First-principles data

| Crystal | Space group | System | Functional | Remark | γ_surf [J/m^2] |
|---|---|---|---|---|---|
| monoclinic W₃Ti₂(100) surface | C2/m | t_film = 19.3 Å | rev-vdW-DF2 | doubtful: it includes the strain energy of another functional's geometry | 3.47 |
| rocksalt PbTe(110) surface | - | t_film = 11.4 Å | revPBE | doubtful: it includes the strain energy of another functional's geometry | 0.27 |